Calculated properties

| formula | symmetry | system | theory | remark | result | measured |
|---|---|---|---|---|---|---|
| orthorhombic Ag8CuNi | Cmmm | (001) in-plane biaxial strain of +3%, no out-of-plane cell relaxation | r²SCAN | - | lowest optical phonon at the zone centre (negative if imaginary) 51.44 cm⁻¹ | - |
| tetragonal Mg4RhAg | P4/mmm | - | HISS+SOC | - | lowest optical phonon at the zone centre (negative if imaginary) 64.39 cm⁻¹ | - |
| CdZn3Hg2S5Se | Cm | +3.6% biaxial strain in the (001) plane, other dimensions held | Stillinger-Weber (force field) | - | energy relative to the unstrained cell 29.80 meV/atom; mean in-plane stress, positive in tension 5.435 GPa | - |
| orthorhombic InAl3AsP3 | Amm2 | - | r²SCAN | - | formation energy -0.6 eV/atom | - |
| monoclinic Al2NP | Cm | -2% [100] uniaxial strain | sX-LDA | - | computed band gap 0.5 eV | - |
| cubic Cu2Sb | Fm-3m | - | GGA-PBEsol | - | formation energy 0.2 eV/atom | Cu2Sb (P4/nmm): formation enthalpy -11.7 kJ/mol, or -0.0404 eV/atom (298 K) |
| tetragonal LiYSn2 | I4/mmm | - | HSE | - | computed band gap 0.0 eV | - |
| magnetite (Fe3O4) | Fd-3m | -3% uniaxial strain along [001] | r²SCAN | - | density 5.133 g/cm³; mean distance to the nearest neighbour 1.953 Å; shortest distance from Fe to its first shell of neighbours 1.919 Å; longest distance from Fe to its first shell of neighbours 2.067 Å; mean transverse strain 1.179 % | unstrained Fe3O4 (magnetite, Fd-3m): density 5.2 g/cm³ (synthetic) |
| monoclinic InGa3Sb3As | Cm | - | PET-OMAD-S (machine-learned potential) | without LO-TO splitting | highest zone-center phonon frequency 221 cm-1 | - |
| orthorhombic Rb2CuBr3Cl | Amm2 | - | HSE | not the ground state | largest spin moment on one atom 0.560 μB | - |
| zinc-blende GaP | - | - | GW (G0W0@r²SCAN) | - | computed band gap 2.3 eV | band gap 2.27 eV (zincblende, 300 K) |
| K2Ag2SeTe | P-6m2 | - | MACE-MPA-0 (machine-learned potential) | - | shear modulus (Hill average) 12.51 GPa; Young's modulus (Hill average) 31.51 GPa; elastic constant C11 63.99 GPa; elastic constant C12 31.92 GPa; elastic constant C13 6.34 GPa; elastic constant C33 21.16 GPa | - |